{"formula": "AgCuTi", "sg": "I4mm, No. 107", "xc": "PET-OMat-S (machine-learned potential)", "wavenumber of the lowest-lying optical phonon at the Brillouin zone centre (negative if imaginary) [cm-1]": 160.0}
{"formula": "NiCoNbSi2", "sg": "I-4m2, No. 119", "xc": "DFT-PBEsol", "remark": "without LO-TO splitting", "highest-frequency Γ mode without LO–TO splitting [cm-1]": 553}
{"formula": "PbHf3Ba4O12", "sg": "P4/mmm, No. 123", "xc": "M06-2X", "calculated direct band gap [eV]": 5.927}
{"formula": "Cu2SrMg", "sg": "P6_3/mmc, No. 194", "xc": "DFT-PBEsol", "room-temperature resistivity [micro-ohm cm]": 11}
{"formula": "TaCo2P2", "sg": "P-3m1", "xc": "DFT-HSE06", "remark": "without LO-TO splitting", "highest-frequency Γ mode without LO–TO splitting [cm-1]": 440}
{"formula": "PdAgO2", "sg": "Pmmm", "case": "-1% biaxial strain in the (001) plane", "xc": "DFT-PBEsol", "DOS within ~0.2 eV of EF [states/eV per atom]": 0.442, "average electron speed at the Fermi level [10⁵ m/s]": 3.260, "strain-induced change in total energy [meV/atom]": 1.241, "⟨σ∥⟩ (tension positive) [GPa]": -1.422}
{"formula": "Ta2CN", "sg": "P-3m1", "xc": "DFT-PBEsol", "ρab (phonon-limited, 300 K) [micro-ohm cm]": 29.95, "ρph(300 K) along c [micro-ohm cm]": 48.66, "λep": 0.625, "electron mean free path λ (300 K) [nm]": 3.590}
{"formula": "Mg4CdS4Se", "sg": "R3m, No. 160", "xc": "DFT-PBEsol", "wavenumber of the lowest-lying optical phonon at the Brillouin zone centre (negative if imaginary) [cm-1]": 33.12}